Calculated properties

gas-phase reaction AlF3(NH2Me) → AlF3 + MeNH2
functional: ωB97M(2)//PBE0-D3(BJ)
remark: this method missed its lab check
bond-breaking enthalpy at 298 K: 179.5 kJ/mol

reduced-density amorphous InGaZnO4 (ρ = 5.24 g cm⁻³), In atom (neighbours O at 2.00, 2.06, 2.11 and 2.14 Å; nearest metal Zn at 2.91 Å; 2.48 Å from the defect) at an O vacancy (charge +1; the missing O was bonded to 2 In and 1 Zn; nearest metals Zn at 1.9 Å, In at 2.3 Å, In at 2.5 Å, Ga at 3.1 Å and Ga at 3.8 Å)
functional: LAK on r2SCAN geometries
remark: a learned potential made the glass; this form is never the stable one in HSE06
atomic s spin population ρs in the PAW sphere: 0.002 electrons
p contribution to the atom's net spin in its projector augmented-wave (PAW) sphere: -0.001 electrons
d-orbital spin population in the atom's PAW sphere: 0.002 electrons

TiSi (titanium monosilicide) (Pnma), anti-site disordering, LRO parameter 0.50, ordered = 1, random = 0
functional: DFT (PBEsol)
remark: the lattice partly rebuilt itself on relaxing; a cell changed shape, which a film might not allow
shortest Si–Si distance: 2.24 Å
closest Si···Ti contact: 2.39 Å
shortest Ti–Ti distance: 2.46 Å

Al(CH3)2F* dissociation to Al(CH3)2* + F* on the IrAl(110) surface exposing both Al and Ir
functional: optB88-vdW//rev-vdW-DF2
remark: the same calculation in rev-vdW-DF2 missed its lab check
reaction barrier measured from the adsorbed reactant: 1.20 eV
saddle-point energy with respect to the gaseous reactant: -0.81 eV

hydroxylated (101) face of α-cristobalite SiO2 with 4.9 OH nm⁻² present as single silanols, cell's unreacted O-H bonds (5, held in place) around the step O-H* + Hf(MeCp)2Me(OMe) → O-Hf(MeCp)2(OMe)* + CH4, cell area 1.6 nm²
functional: PBEsol Born charges
remark: not checked against measurements; rough, from few k-points
total IR absorption intensity of these bonds' stretches in the step's initial state (E-field along the surface normal): 34 km/mol

gas-phase dissociative electron attachment e⁻ + BCl(NMe3) → BCl⁻ + NMe3
functional: ωB97M-V//ωB97X-D3(BJ)
remark: not checked against measurements
minimum energy thermochemically required for the reaction at 0 K: 0.64 eV

the gas-phase dissociative electron attachment e⁻ + YFCl2 → YFCl + Cl⁻
functional: CCSD(T)//ωB97X-D3(BJ)
remark: not checked against measurements
minimum energy thermochemically required for the reaction at 0 K: 1.76 eV

wurtzite gallium nitride, phosphorus–phosphorus complex (P_N–P_N), q = +2
functional: DFT (r2SCAN)
remark: such values missed their lab check, which had only other elements
Ga 2p EB(defective) − EB(pristine) in the initial-state picture for an atom 1.9 Å from the defect centre: 1.88 eV
Ga 2p core-electron binding energy shift ΔCEBE referenced to defect-free bulk (initial-state model, mean of 4 atoms at a distance of 2.7 Å from the defect centre): 0.95 eV
Ga 2p core-electron binding energy shift ΔCEBE referenced to defect-free bulk (initial-state model, mean of 2 atoms at a distance of 3.6 Å from the defect centre): 1.38 eV

c-boron nitride, boron-site iron (Fe_B), neutral charge state, spin moment 5 μB, defect density 1×10²⁰ cm⁻³
functional: HSE06 (partly with r2SCAN force constants) + T-matrix and Boltzmann transport
remark: the same calculation in r2SCAN missed its lab check; leaves out scattering by the defect's spin or reorientation
average phonon-defect scattering rate at 3 THz due to force-constant changes only: 0.16 ns⁻¹
average phonon-defect scattering rate at 4 THz due to force-constant changes only: 0.54 ns⁻¹
average phonon-defect scattering rate at 6 THz due to force-constant changes only: 3.3 ns⁻¹
average phonon-defect scattering rate at 8 THz due to force-constant changes only: 15 ns⁻¹
average phonon-defect scattering rate at 12 THz due to force-constant changes only: 190 ns⁻¹
average phonon-defect scattering rate at 16 THz due to force-constant changes only: 130 ns⁻¹

gaseous hmds⁺, singlet, rearranged, cation of: bis(trimethylsilyl)aminyl radical
functional: ωB97X-D3(BJ)
zero-point energy: 6.338 eV

amorphous In-Zn oxide (In:Zn = 1:3), Zn atom (bonded to 4 O at 1.85 to 2.06 Å), defect-free, quenched sample 4
functional: HSE06 on r2SCAN geometries
remark: such values missed their lab check; a learned potential made the glass
electric quadrupole interaction constant C_Q(⁶⁷Zn): -33.6 MHz

elementary step AlBrI* → AlBr* + I* on the Al-terminated (110) surface of γ-TiAl
functional: RPBE//rev-vdW-DF2
remark: this method puts whole depositions too far uphill
reaction energy at infinite separation of the adsorbed species: 0.13 eV

gas-phase negative ion formation via e⁻ + AsO(OH)2 → As(OH)2⁻ + O
functional: ωB97M-V//ωB97X-D3(BJ)
remark: not checked against measurements
minimum energy thermochemically required for the reaction at 0 K: 2.74 eV

Zr(NEtMe)4 adsorbed on bare anatase TiO2(101), non-dissociative adsorption, θ = 0.52 nm⁻²
functional: r2SCAN+rVV10
remark: partly dissociated, with a bond stretched by over 18%
net Bader charge of the adsorbate: 0.48 e
adsorbate-induced shift of the vacuum level: -1.01 eV

interstitial Ru in amorphous Y2Si2O7, charge state +1, ground-state site in each structural model, averaged over models
functional: DFT (r2SCAN)
remark: a learned potential made the glass
Bader charge of Ru: 0.63 e
total spin moment M_tot: 1 μB

formation of SiH3* and HF* from SiH4* and F* on Si-terminated MoSi2(10-11) (hexagonal phase)
functional: harmonic transition-state theory on RPBE//rev-vdW-DF2
log10 of the site-normalized forward rate constant in s⁻¹ at unit coverages, 200 °C: -6.5
log10 of the site-normalized forward rate constant in s⁻¹ at unit coverages, 300 °C: -3.4
log10 of the site-normalized forward rate constant in s⁻¹ at unit coverages, 400 °C: -1.2
lg(k_rev/s⁻¹) at 300 °C, site-normalised, unit coverages: 2.0